Calculated properties

r²SCAN ΔSCF on r²SCAN+rVV10 geometries predicts that a surface Al atom (bonded to 3 O, and to N of the adsorbate; 0.5 Å above the adsorbate-free surface's top heavy atom) beside intact adsorbed SiH2(NHtBu)2 on clean α-Al₂O₃(0001) slab (coverage = 0.73/nm2) (remark: its lab check passed, but had no case like this; partly dissociated, with a bond stretched by over 18%; its calibration, in a metal, may not carry over; a bond of the surface opens) has an Al 2p3/2 core-level binding energy (CLBE, from the surface's pre-adsorption vacuum level, aligned to one measured peak) of 78.40 eV.